Computed values

Within ωB97X-D3(BJ), gaseous SiHMe(OEt) (name: ethoxohydrido(methyl)silicon) is found to have a Hirshfeld spin population on the methyl ligand of 0.09 and a Hirshfeld spin population on the ethoxo ligand of 0.10.
Within ωB97X-D3(BJ), gaseous Mo(O)MeCl⁻ (doublet, anion of: chloro(methyl)oxomolybdenum) is found to have a Hirshfeld spin population on the methyl ligand of 0.04 and a Hirshfeld spin population on the Cl atom of 0.04.